- clean (0001) surface of ruthenium, reaction Hhfac → C5HF6O2* + H* (by C-H scission; Hhfac = hexafluoroacetylacetone (enol)), slab cell with a surface area of 1.01 nm²: r2SCAN+rVV10 C–H separation at the saddle point for the bond that breaks 1.63 Å, lower bound on the saddle-point imaginary frequency 902 cm^-1, zero-point energy of the transition state less that of the separated reactants -0.21 eV